Relaxed structures from a DFT study of the reaction O-H* + SnEt4 → O-SnEt3* + C2H6 (first ligand exchange) on α-cristobalite SiO2(101) with 4.9 single silanols per nm²

They can include metastable forms, forms that only their symmetry keeps from distorting, and reference structures, such as a clean host or a free molecule. Many lattices were held, and may come from another functional. Learned potentials proposed many of the starting structures, and made any amorphous part.

A free molecule (8 C, 20 H and 1 Sn atoms), relaxed in r2SCAN+rVV10:
29
pbc="F F F"
Sn -0.021 0.13 0.364
C 0.764 3.105 0.594
C -0.374 2.173 1.002
H 1.717 2.795 1.035
H 0.905 3.12 -0.491
H 0.583 4.138 0.912
H -1.324 2.503 0.568
H -0.51 2.174 2.088
C -0.751 0.927 -2.529
C 0.351 0.185 -1.775
H -1.728 0.453 -2.386
H -0.848 1.962 -2.186
H -0.563 0.96 -3.608
H 1.322 0.664 -1.936
H 0.447 -0.844 -2.136
C 1.893 -2.178 1.146
C 1.702 -0.685 1.403
H 2.769 -2.576 1.669
H 2.03 -2.389 0.081
H 1.027 -2.757 1.48
H 1.571 -0.489 2.473
H 2.585 -0.12 1.088
C -1.847 -2.292 -0.29
C -1.751 -1.14 0.708
H -0.97 -2.944 -0.241
H -1.916 -1.929 -1.319
H -2.727 -2.919 -0.106
H -2.644 -0.508 0.657
H -1.695 -1.515 1.734

A slab (8 C, 36 H, 64 O, 32 Si and 1 Sn atoms), relaxed in r2SCAN+rVV10 with the first 40 atoms held:
141
Lattice="12.8567 0 0 -2.0524 12.6918 0 0 0 27.5" pbc="T T F"
H 7.08 2.814 6
H 3.353 5.987 6
H -0.375 9.16 6
H 8.755 12.333 6
H 1.73 0.184 6.474
H 10.859 3.357 6.474
H 7.132 6.53 6.474
H 3.405 9.703 6.474
O 5.86 1.102 7.332
O 2.133 4.275 7.332
O 11.262 7.448 7.332
O 7.535 10.621 7.332
Si 6.589 2.542 7.355
Si 2.862 5.715 7.355
Si -0.866 8.888 7.355
Si 8.264 12.061 7.355
Si 2.254 0.295 7.843
O 9.267 0.518 7.773
Si 11.383 3.467 7.843
O 5.539 3.691 7.773
Si 7.656 6.64 7.843
O 1.812 6.864 7.773
Si 3.929 9.813 7.843
O 10.941 10.037 7.773
O 0 2.816 7.898
O 9.129 5.989 7.898
O 5.402 9.162 7.898
O 1.675 12.335 7.898
Si 5.232 0.017 8.345
O 2.383 1.84 8.29
Si 1.505 3.19 8.345
O 11.512 5.013 8.29
Si 10.634 6.363 8.345
O 7.785 8.186 8.29
Si 6.907 9.536 8.345
O 4.058 11.358 8.29
O 7.806 2.577 8.414
O 4.078 5.75 8.414
O 0.351 8.923 8.414
O 9.481 12.096 8.414
Si 9.109 1.721 8.849
Si 10.778 11.238 8.848
O 10.409 2.678 8.866
Si 5.377 4.893 8.856
O 6.682 5.847 8.867
Si 1.647 8.066 8.853
O 2.955 9.017 8.868
O -0.772 12.19 8.867
O 5.259 0.621 9.844
O 1.544 3.835 9.821
O 10.635 7.005 9.828
O 6.965 10.148 9.831
O 8.938 1.137 10.346
O 10.551 10.662 10.336
O 5.175 4.336 10.361
O 1.411 7.516 10.354
O 0.11 2.138 11.213
Si 4.612 0.357 11.297
Si 0.878 3.564 11.26
O 9.206 5.348 11.272
Si 9.991 6.765 11.288
O 5.473 8.508 11.263
Si 6.29 9.908 11.27
O 1.755 11.642 11.272
O 5.28 11.141 11.541
O 3.608 1.571 11.647
O -0.155 4.752 11.605
O 8.98 7.971 11.654
Si 9.434 1.359 11.872
Si 5.662 4.521 11.897
Si 1.921 7.661 11.883
Si 11.075 10.855 11.854
O 3.398 7.034 12.018
O -0.325 10.178 12.014
O 10.903 0.741 12.128
O 7.135 3.898 12.098
O 9.53 2.922 12.25
O -1.614 12.417 12.235
O 5.767 6.079 12.322
O 2.046 9.213 12.349
O 5.771 0.335 12.431
Si 12.458 1.101 12.358
O 2.038 3.571 12.388
Si 8.673 4.288 12.384
O 11.177 6.765 12.386
Si 4.919 7.451 12.369
O 7.425 9.923 12.42
Si 1.194 10.589 12.369
Si 5.092 12.228 12.725
O 8.386 0.567 12.82
Si 3.358 2.716 12.766
O 4.625 3.716 12.846
Si -0.384 5.874 12.754
O 0.902 6.855 12.845
Si 8.778 9.106 12.803
O 10.029 10.127 12.842
O -0.167 1.785 13.822
O 1.336 11.34 13.808
O 8.814 4.921 13.871
O 5.105 8.082 13.856
H 4.88 9.013 13.981
H 0.746 1.761 14.148
O 4.935 11.423 14.133
O 2.992 2.021 14.195
O -0.73 5.149 14.169
H 9.708 5.081 14.202
H -0.435 4.237 14.279
O 8.661 8.474 14.286
H 3.418 1.18 14.399
H 7.953 7.84 14.443
H 6.205 1.862 14.588
H 1.564 10.82 14.586
H 5.713 11.387 14.705
H 6.852 3.458 14.954
H 7.573 11.968 14.95
H 8.56 1.633 15.435
C 6.57 2.499 15.4
H 2.924 12.587 15.701
H 8.546 10.787 15.817
H 3.389 10.146 15.984
C 7.825 11.599 15.953
C 7.748 1.862 16.133
H 5.721 2.689 16.065
H 6.119 10.272 16.299
H 8.34 12.426 16.45
H 1.75 10.472 16.587
C 2.817 10.688 16.744
C 3.113 12.185 16.702
C 6.607 11.14 16.762
H 8.161 2.552 16.876
Sn 7.216 0.044 17.197
H 4.518 0.036 17.398
H 3.07 10.241 17.709
H 6.933 10.786 17.746
C 7.304 0.338 19.343
H 8.354 0.482 19.62
H 6.786 1.272 19.583
H 5.141 10.913 19.869
H 3.581 11.73 19.867
C 4.641 11.857 20.108
H 4.712 11.991 21.193

A slab (8 C, 36 H, 64 O, 32 Si and 1 Sn atoms), relaxed in r2SCAN+rVV10 with the first 40 atoms held:
141
Lattice="12.8567 0 0 -2.0524 12.6918 0 0 0 27.5" pbc="T T F"
H 7.08 2.814 6
H 3.353 5.987 6
H -0.375 9.16 6
H 8.755 12.333 6
H 1.73 0.184 6.474
H 10.859 3.357 6.474
H 7.132 6.53 6.474
H 3.405 9.703 6.474
O 5.86 1.102 7.332
O 2.133 4.275 7.332
O 11.262 7.448 7.332
O 7.535 10.621 7.332
Si 6.589 2.542 7.355
Si 2.862 5.715 7.355
Si -0.866 8.888 7.355
Si 8.264 12.061 7.355
Si 2.254 0.295 7.843
O 9.267 0.518 7.773
Si 11.383 3.467 7.843
O 5.539 3.691 7.773
Si 7.656 6.64 7.843
O 1.812 6.864 7.773
Si 3.929 9.813 7.843
O 10.941 10.037 7.773
O 0 2.816 7.898
O 9.129 5.989 7.898
O 5.402 9.162 7.898
O 1.675 12.335 7.898
Si 5.232 0.017 8.345
O 2.383 1.84 8.29
Si 1.505 3.19 8.345
O 11.512 5.013 8.29
Si 10.634 6.363 8.345
O 7.785 8.186 8.29
Si 6.907 9.536 8.345
O 4.058 11.358 8.29
O 7.806 2.577 8.414
O 4.078 5.75 8.414
O 0.351 8.923 8.414
O 9.481 12.096 8.414
Si 10.778 11.24 8.843
Si 9.107 1.719 8.851
O 10.408 2.677 8.866
Si 5.377 4.893 8.86
O 6.683 5.845 8.867
Si 1.648 8.066 8.855
O 2.955 9.017 8.868
O -0.771 12.19 8.868
O 5.273 0.627 9.838
O 1.546 3.834 9.823
O 10.641 6.99 9.833
O 6.954 10.153 9.831
O 8.93 1.132 10.344
O 10.544 10.665 10.33
O 5.175 4.349 10.371
O 1.415 7.522 10.359
O 0.114 2.127 11.202
Si 4.648 0.361 11.297
Si 0.884 3.552 11.261
O 9.216 5.323 11.284
Si 9.996 6.742 11.29
O 5.493 8.482 11.251
Si 6.288 9.897 11.274
O 1.801 11.638 11.286
O 3.617 1.563 11.624
O -0.149 4.738 11.616
O 8.982 7.946 11.648
O 5.265 11.104 11.583
Si 11.074 10.855 11.842
Si 9.419 1.333 11.874
Si 5.654 4.522 11.913
Si 1.92 7.67 11.891
O 3.398 7.048 12.035
O -0.323 10.182 11.993
O 10.901 0.731 12.109
O 7.126 3.898 12.116
O -1.62 12.412 12.245
Si 12.449 1.098 12.347
O 9.515 2.897 12.263
O 5.804 0.363 12.422
O 2.04 3.548 12.393
Si 8.67 4.268 12.395
O 5.75 6.074 12.362
O 11.179 6.75 12.394
Si 4.922 7.461 12.38
O 2.028 9.218 12.368
O 7.437 9.901 12.412
Si 1.192 10.602 12.363
O 8.391 0.533 12.825
Si 3.363 2.689 12.758
Si -0.377 5.866 12.76
O 0.902 6.853 12.849
Si 8.787 9.087 12.787
O 10.04 10.106 12.826
Si 5.085 12.186 12.783
O 4.619 3.702 12.854
O -0.184 1.795 13.809
O 1.292 11.373 13.802
O 8.819 4.896 13.886
O 5.111 8.128 13.851
H 4.947 9.079 13.949
H 0.728 1.775 14.135
O 3.019 1.949 14.173
O -0.713 5.145 14.181
H 9.716 5.083 14.193
O 4.944 11.408 14.169
H 3.355 1.046 14.259
H -0.44 4.224 14.274
O 8.696 8.463 14.278
H 6.387 1.921 14.368
H 7.973 7.851 14.452
H 0.956 10.893 14.568
H -0.884 9.571 14.72
H -1.019 12.069 15.221
H 10.243 11.329 15.26
H 8.681 1.608 15.406
C 6.587 2.201 15.405
H 6.785 3.278 15.408
H 3.03 9.966 15.428
H 7.746 10.797 15.45
C -1.014 9.949 15.739
C -1.638 11.338 15.751
C 7.77 1.431 15.986
H 5.667 2.035 15.974
Sn 5.44 11.981 16.055
H 6.356 8.821 16.178
H -0.041 9.934 16.245
H 11.208 9.223 16.253
C 7.217 10.812 16.408
C 3.199 9.925 16.508
H 3.942 9.144 16.687
H -1.78 11.703 16.772
C 6.949 9.392 16.899
H 2.884 12.045 16.895
H 7.981 1.747 17.013
H 2.269 9.596 16.983
C 3.653 11.28 17.049
H 7.886 8.847 17.051
H 7.851 11.363 17.111
H 6.404 9.383 17.849
H 3.843 11.236 18.126

A slab (8 C, 36 H, 64 O, 32 Si and 1 Sn atoms), relaxed in r2SCAN+rVV10 with the first 40 atoms held:
141
Lattice="12.8567 0 0 -2.0524 12.6918 0 0 0 27.5" pbc="T T F"
H 7.08 2.814 6
H 3.353 5.987 6
H -0.375 9.16 6
H 8.755 12.333 6
H 1.73 0.184 6.474
H 10.859 3.357 6.474
H 7.132 6.53 6.474
H 3.405 9.703 6.474
O 5.86 1.102 7.332
O 2.133 4.275 7.332
O 11.262 7.448 7.332
O 7.535 10.621 7.332
Si 6.589 2.542 7.355
Si 2.862 5.715 7.355
Si -0.866 8.888 7.355
Si 8.264 12.061 7.355
Si 2.254 0.295 7.843
O 9.267 0.518 7.773
Si 11.383 3.467 7.843
O 5.539 3.691 7.773
Si 7.656 6.64 7.843
O 1.812 6.864 7.773
Si 3.929 9.813 7.843
O 10.941 10.037 7.773
O 0 2.816 7.898
O 9.129 5.989 7.898
O 5.402 9.162 7.898
O 1.675 12.335 7.898
Si 5.232 0.017 8.345
O 2.383 1.84 8.29
Si 1.505 3.19 8.345
O 11.512 5.013 8.29
Si 10.634 6.363 8.345
O 7.785 8.186 8.29
Si 6.907 9.536 8.345
O 4.058 11.358 8.29
O 7.806 2.577 8.414
O 4.078 5.75 8.414
O 0.351 8.923 8.414
O 9.481 12.096 8.414
Si 9.106 1.721 8.855
O 10.409 2.675 8.865
Si 5.377 4.893 8.853
O 6.681 5.846 8.865
Si 1.651 8.065 8.855
O 2.954 9.021 8.866
Si 10.78 11.237 8.854
O -0.774 12.194 8.865
O 5.25 0.657 9.824
O 1.516 3.83 9.825
O 10.651 7.003 9.824
O 6.931 10.175 9.823
O 8.922 1.162 10.362
O 5.167 4.329 10.353
O 1.456 7.495 10.355
O 10.586 10.657 10.35
O 0.041 2.172 11.235
O 9.186 5.338 11.232
O 5.453 8.511 11.226
O 1.713 11.69 11.226
Si 4.561 0.411 11.257
Si 0.832 3.588 11.261
Si 9.97 6.759 11.262
Si 6.242 9.928 11.255
O 3.549 1.627 11.582
O -0.183 4.799 11.594
O 8.945 7.965 11.588
O 5.224 11.142 11.567
Si 9.367 1.37 11.907
Si 5.631 4.537 11.892
Si 1.912 7.708 11.896
Si 11.039 10.871 11.892
O 7.105 3.93 12.124
O 10.838 0.774 12.189
O 3.387 7.108 12.154
O -0.344 10.273 12.157
O 9.466 2.933 12.309
O 5.752 6.1 12.283
O 2.028 9.276 12.271
O -1.707 12.44 12.258
O 5.716 0.421 12.391
Si 12.395 1.138 12.388
O 1.991 3.604 12.391
Si 8.645 4.322 12.382
O 11.126 6.785 12.393
Si 4.934 7.488 12.381
O 7.392 9.948 12.393
Si 1.203 10.659 12.379
Si 3.314 2.74 12.738
Si 8.714 9.08 12.744
Si 4.987 12.246 12.73
O 8.304 0.563 12.825
O 4.578 3.744 12.833
Si -0.412 5.915 12.751
O 0.857 6.917 12.834
O 9.982 10.082 12.83
O -0.188 1.823 13.841
O 8.84 5.054 13.828
O 5.172 8.201 13.83
O 1.448 11.365 13.83
H 0.732 1.798 14.146
O 2.961 2.001 14.148
O 4.646 11.495 14.134
O -0.754 5.194 14.168
H 6.077 8.151 14.174
O 8.372 8.343 14.156
H 2.352 11.302 14.172
H 3.332 1.122 14.296
H -0.441 4.293 14.318
H 9.704 4.945 14.25
H 8.701 7.442 14.275
H 5.014 10.611 14.265
H 6.92 2.09 14.361
H 7.781 12.058 14.54
H 10.106 2.895 14.947
C 6.634 2.405 15.369
H 5.552 2.588 15.354
H 7.119 3.37 15.542
H 9.669 10.692 15.555
C 7.849 11.904 15.621
H 9.959 12.418 15.779
H 7.181 11.069 15.867
C 10.284 2.741 16.017
C 9.285 11.596 16.042
H 11.343 2.482 16.113
H 6.528 0.413 16.23
C 7.017 1.372 16.426
H 10.555 4.852 16.546
Sn 9.151 0.987 16.632
H 8.896 4.271 16.733
C 9.947 3.985 16.838
H 9.366 11.442 17.123
H 6.685 1.699 17.418
H 10.129 3.817 17.904
C 9.518 0.651 18.747
H 7.215 11.176 18.709
H 10.6 0.637 18.913
H 5.738 12.053 19.095
C 6.824 12.048 19.243
H 9.129 1.513 19.299
H 7.003 11.88 20.311

A slab (8 C, 36 H, 64 O, 32 Si and 1 Sn atoms), relaxed in r2SCAN+rVV10 with the first 40 atoms held:
141
Lattice="12.8567 0 0 -2.0524 12.6918 0 0 0 27.5" pbc="T T F"
H 7.08 2.814 6
H 3.353 5.987 6
H -0.375 9.16 6
H 8.755 12.333 6
H 1.73 0.184 6.474
H 10.859 3.357 6.474
H 7.132 6.53 6.474
H 3.405 9.703 6.474
O 5.86 1.102 7.332
O 2.133 4.275 7.332
O 11.262 7.448 7.332
O 7.535 10.621 7.332
Si 6.589 2.542 7.355
Si 2.862 5.715 7.355
Si -0.866 8.888 7.355
Si 8.264 12.061 7.355
Si 2.254 0.295 7.843
O 9.267 0.518 7.773
Si 11.383 3.467 7.843
O 5.539 3.691 7.773
Si 7.656 6.64 7.843
O 1.812 6.864 7.773
Si 3.929 9.813 7.843
O 10.941 10.037 7.773
O 0 2.816 7.898
O 9.129 5.989 7.898
O 5.402 9.162 7.898
O 1.675 12.335 7.898
Si 5.232 0.017 8.345
O 2.383 1.84 8.29
Si 1.505 3.19 8.345
O 11.512 5.013 8.29
Si 10.634 6.363 8.345
O 7.785 8.186 8.29
Si 6.907 9.536 8.345
O 4.058 11.358 8.29
O 7.806 2.577 8.414
O 4.078 5.75 8.414
O 0.351 8.923 8.414
O 9.481 12.096 8.414
Si 9.107 1.721 8.854
O 10.408 2.677 8.865
Si 5.378 4.893 8.854
O 6.681 5.847 8.865
Si 1.651 8.065 8.855
O 2.954 9.021 8.865
Si 10.78 11.238 8.854
O -0.774 12.194 8.865
O 5.242 0.66 9.823
O 1.516 3.828 9.826
O 10.647 7.004 9.825
O 6.932 10.175 9.823
O 8.924 1.157 10.358
O 5.177 4.326 10.354
O 1.458 7.492 10.354
O 10.586 10.66 10.352
O 0.031 2.18 11.241
O 9.178 5.347 11.237
O 5.45 8.517 11.229
O 1.704 11.696 11.227
Si 4.551 0.417 11.255
Si 0.829 3.592 11.262
Si 9.967 6.766 11.264
Si 6.239 9.933 11.253
O 3.542 1.634 11.585
O -0.182 4.808 11.588
O 8.948 7.976 11.593
O 5.219 11.147 11.558
Si 9.364 1.368 11.904
Si 5.635 4.54 11.895
Si 1.913 7.711 11.895
Si 11.039 10.879 11.894
O 7.106 3.931 12.146
O 10.833 0.77 12.193
O 3.386 7.11 12.156
O -0.347 10.276 12.162
O 9.468 2.933 12.297
O 5.755 6.104 12.276
O 2.027 9.279 12.262
O -1.705 12.448 12.254
O 5.708 0.428 12.385
Si 12.389 1.141 12.392
O 1.985 3.608 12.396
Si 8.649 4.322 12.385
O 11.124 6.789 12.394
Si 4.934 7.49 12.382
O 7.387 9.957 12.394
Si 1.201 10.661 12.381
Si 3.312 2.748 12.742
Si -0.412 5.921 12.748
Si 8.712 9.093 12.747
Si 4.977 12.249 12.722
O 8.295 0.565 12.817
O 4.577 3.751 12.832
O 0.856 6.923 12.835
O 9.977 10.098 12.835
O -0.198 1.822 13.848
O 8.859 5.043 13.834
O 5.173 8.195 13.834
O 1.45 11.358 13.834
O 4.621 11.493 14.12
H 0.719 1.789 14.161
O 2.968 2.02 14.158
H 9.734 4.949 14.238
O -0.758 5.195 14.162
H 6.079 8.149 14.176
O 8.367 8.361 14.16
H 2.359 11.304 14.166
H 3.373 1.161 14.331
H -0.423 4.303 14.318
H 8.721 7.474 14.299
H 5.017 10.625 14.271
H 7.475 11.943 14.613
H 6.731 1.506 14.653
H 10.136 2.92 14.963
H 7.095 3.842 15.448
H 5.399 3.401 15.631
C 6.767 1.706 15.726
C 7.495 11.931 15.706
H 9.31 10.726 15.866
H 9.601 12.466 15.865
C 10.183 2.698 16.035
C 6.413 3.172 15.979
H 6.822 11.131 16.035
H 6.04 1.035 16.197
H 11.176 2.27 16.207
C 8.915 11.688 16.215
Sn 8.74 1.12 16.454
H 8.998 4.402 16.727
H 10.736 4.721 16.675
C 9.982 3.951 16.887
H 6.46 3.431 17.041
H 8.96 11.68 17.309
H 10.057 3.72 17.954
C 8.624 0.896 18.615
H 6.332 12.537 18.814
H 6.597 1.654 18.894
H 9.627 1.066 19.022
H 7.846 2.87 19.131
C 7.606 1.814 19.288
H 7.56 1.651 20.371

A slab (8 C, 36 H, 64 O, 32 Si and 1 Sn atoms), relaxed in r2SCAN+rVV10 with the first 40 atoms held:
141
Lattice="12.8567 0 0 -2.0524 12.6918 0 0 0 27.5" pbc="T T F"
H 7.08 2.814 6
H 3.353 5.987 6
H -0.375 9.16 6
H 8.755 12.333 6
H 1.73 0.184 6.474
H 10.859 3.357 6.474
H 7.132 6.53 6.474
H 3.405 9.703 6.474
O 5.86 1.102 7.332
O 2.133 4.275 7.332
O 11.262 7.448 7.332
O 7.535 10.621 7.332
Si 6.589 2.542 7.355
Si 2.862 5.715 7.355
Si -0.866 8.888 7.355
Si 8.264 12.061 7.355
Si 2.254 0.295 7.843
O 9.267 0.518 7.773
Si 11.383 3.467 7.843
O 5.539 3.691 7.773
Si 7.656 6.64 7.843
O 1.812 6.864 7.773
Si 3.929 9.813 7.843
O 10.941 10.037 7.773
O 0 2.816 7.898
O 9.129 5.989 7.898
O 5.402 9.162 7.898
O 1.675 12.335 7.898
Si 5.232 0.017 8.345
O 2.383 1.84 8.29
Si 1.505 3.19 8.345
O 11.512 5.013 8.29
Si 10.634 6.363 8.345
O 7.785 8.186 8.29
Si 6.907 9.536 8.345
O 4.058 11.358 8.29
O 7.806 2.577 8.414
O 4.078 5.75 8.414
O 0.351 8.923 8.414
O 9.481 12.096 8.414
Si 9.106 1.72 8.852
O 10.408 2.677 8.865
Si 5.378 4.893 8.852
O 6.681 5.848 8.865
Si 1.651 8.065 8.855
O 2.954 9.021 8.866
Si 10.78 11.238 8.854
O -0.774 12.194 8.865
O 5.243 0.653 9.827
O 1.525 3.838 9.82
O 10.646 6.999 9.828
O 6.922 10.177 9.824
O 8.919 1.143 10.349
O 5.183 4.32 10.35
O 1.458 7.489 10.353
O 10.586 10.664 10.352
O 0.056 2.167 11.214
O 5.46 8.51 11.235
O 1.725 11.682 11.244
Si 4.564 0.408 11.266
Si 0.838 3.587 11.253
O 9.183 5.348 11.258
Si 9.974 6.764 11.272
Si 6.242 9.929 11.261
O 3.548 1.618 11.599
O -0.184 4.794 11.581
O 8.96 7.976 11.606
O 5.217 11.134 11.592
Si 9.383 1.356 11.887
Si 5.648 4.53 11.888
Si 1.922 7.695 11.894
Si 11.053 10.877 11.891
O 10.857 0.757 12.149
O 7.119 3.919 12.137
O 3.396 7.092 12.146
O -0.336 10.263 12.146
O 9.493 2.921 12.269
O 5.769 6.094 12.272
O 2.036 9.261 12.273
O -1.681 12.444 12.262
O 5.723 0.425 12.395
Si 12.407 1.137 12.37
O 1.993 3.609 12.385
Si 8.664 4.301 12.388
O 11.135 6.781 12.4
Si 4.942 7.476 12.382
O 7.399 9.958 12.392
Si 1.21 10.643 12.386
Si 3.316 2.748 12.74
Si -0.405 5.904 12.744
Si 4.997 12.259 12.74
O 8.32 0.565 12.816
O 4.586 3.744 12.823
O 0.869 6.899 12.833
Si 8.724 9.101 12.752
O 9.995 10.096 12.835
O -0.191 1.846 13.816
O 5.174 8.173 13.838
O 1.437 11.329 13.848
O 8.878 4.966 13.861
H 0.718 1.793 14.148
O 2.951 2.045 14.164
H 9.776 4.908 14.219
O -0.752 5.165 14.154
H 6.078 8.122 14.183
O 8.365 8.389 14.173
H 2.334 11.266 14.205
O 4.676 11.543 14.169
H -0.39 4.282 14.295
H 5.045 10.664 14.322
H 3.398 1.222 14.392
H 7.081 2.558 14.408
H 8.785 7.544 14.372
H 7.523 11.739 14.623
H 10.133 1.524 14.77
H 9.245 11.974 14.907
H 5.938 1.397 15.054
C 6.619 2.209 15.335
C 8.25 12.127 15.342
H 5.052 3.73 15.395
C 10.051 0.904 15.667
C 5.859 3.341 16.024
H 8.191 11.499 16.237
H 6.522 4.179 16.26
H 10.82 1.274 16.354
Sn 8.151 1.351 16.624
H 3.335 12.305 16.608
H 8.822 4.539 16.688
H 5.407 3.014 16.967
H 10.339 3.701 17.003
H 5.663 11.395 17.013
C 9.407 4.041 17.468
C 3.762 12.251 17.615
C 5.288 12.261 17.569
C 8.635 2.879 18.094
H 3.371 11.34 18.083
H 5.418 0.409 18.179
H 9.678 4.804 18.207
H 7.713 3.235 18.564
H 5.708 12.192 18.578
H 9.227 2.403 18.884

A slab (8 C, 36 H, 64 O, 32 Si and 1 Sn atoms), relaxed in r2SCAN+rVV10 with the first 40 atoms held:
141
Lattice="12.8567 0 0 -2.0524 12.6918 0 0 0 27.5" pbc="T T F"
H 7.08 2.814 6
H 3.353 5.987 6
H -0.375 9.16 6
H 8.755 12.333 6
H 1.73 0.184 6.474
H 10.859 3.357 6.474
H 7.132 6.53 6.474
H 3.405 9.703 6.474
O 5.86 1.102 7.332
O 2.133 4.275 7.332
O 11.262 7.448 7.332
O 7.535 10.621 7.332
Si 6.589 2.542 7.355
Si 2.862 5.715 7.355
Si -0.866 8.888 7.355
Si 8.264 12.061 7.355
Si 2.254 0.294 7.843
O 9.266 0.518 7.774
Si 11.383 3.467 7.843
O 5.539 3.691 7.774
Si 7.656 6.64 7.843
O 1.812 6.864 7.774
Si 3.929 9.813 7.843
O 10.942 10.037 7.774
O 0 2.816 7.898
O 9.129 5.989 7.898
O 5.402 9.162 7.898
O 1.675 12.335 7.898
Si 5.232 0.017 8.345
O 2.383 1.84 8.29
Si 1.505 3.19 8.345
O 11.512 5.013 8.29
Si 10.634 6.363 8.345
O 7.785 8.186 8.29
Si 6.907 9.536 8.345
O 4.058 11.358 8.29
O 7.806 2.577 8.414
O 4.078 5.75 8.414
O 0.351 8.923 8.414
O 9.48 12.096 8.414
Si 10.776 11.238 8.848
Si 9.108 1.72 8.853
O 10.41 2.677 8.865
Si 5.378 4.891 8.853
O 6.68 5.848 8.866
Si 1.651 8.067 8.852
O 2.954 9.022 8.868
O -0.772 12.188 8.869
O 5.26 0.628 9.839
O 1.535 3.831 9.825
O 10.673 7.008 9.821
O 6.907 10.175 9.829
O 5.186 4.301 10.346
O 10.53 10.661 10.335
O 8.937 1.151 10.353
O 1.453 7.5 10.353
O 0.134 2.12 11.235
O 9.201 5.328 11.198
Si 4.616 0.394 11.297
Si 0.88 3.557 11.269
Si 9.99 6.742 11.253
O 5.462 8.522 11.263
Si 6.256 9.937 11.286
O 1.748 11.683 11.293
O 3.604 1.614 11.618
O -0.164 4.741 11.613
O 8.967 7.94 11.591
O 5.254 11.148 11.654
Si 9.426 1.37 11.884
Si 5.674 4.519 11.877
Si 1.928 7.682 11.889
Si 11.046 10.83 11.857
O -0.342 10.173 11.996
O 10.897 0.752 12.128
O 7.148 3.907 12.115
O 3.4 7.071 12.121
O 5.79 6.087 12.23
O 9.549 2.938 12.257
O 2.023 9.239 12.324
O -1.654 12.385 12.27
O 5.766 0.4 12.43
Si 12.45 1.091 12.376
O 2.041 3.599 12.395
Si 8.691 4.301 12.352
O 11.142 6.74 12.39
Si 4.947 7.456 12.376
O 7.436 9.93 12.392
Si 1.169 10.612 12.355
Si -0.394 5.878 12.746
Si 8.744 9.054 12.749
O 8.372 0.613 12.835
Si 3.366 2.741 12.758
O 4.632 3.743 12.843
O 0.876 6.878 12.823
O 10.021 10.046 12.832
Si 5.071 12.281 12.809
O -0.166 1.778 13.836
O 8.904 5.018 13.804
O 1.302 11.34 13.81
O 5.12 8.084 13.862
H 0.746 1.749 14.161
O 3.014 2.024 14.179
H 9.8 4.953 14.166
O -0.725 5.174 14.18
H 6.019 8.261 14.173
O 8.429 8.323 14.168
H -0.35 4.299 14.336
H 8.69 7.397 14.253
O 4.983 11.652 14.293
H 3.451 1.183 14.36
H -0.247 8.77 14.352
H 2.316 5.77 14.496
H 4.311 10.988 14.487
H 1.16 10.783 14.584
H 3.183 9.288 14.898
H 3.723 6.296 15.401
C -0.499 8.655 15.411
H 10.634 9.993 15.375
C 2.811 5.697 15.467
H -1.105 7.744 15.471
H 3.116 4.652 15.601
H -0.728 10.795 15.843
C -1.29 9.856 15.928
C 2.988 9.486 15.957
H 2.71 10.542 16.068
H 5.085 9.79 16.519
H 0.976 5.571 16.625
C 1.9 6.159 16.602
Sn 1.299 8.247 16.581
H 4.521 8.129 16.698
C 4.223 9.175 16.804
H -1.548 9.742 16.985
H 2.387 6.01 17.572
H 4.035 9.356 17.867
H 0.303 10.92 18.258
C 0.883 8.848 18.63
H 2.011 10.716 18.632
H -0.122 8.495 18.887
C 1.008 10.351 18.871
H 1.575 8.295 19.274
H 0.81 10.614 19.916
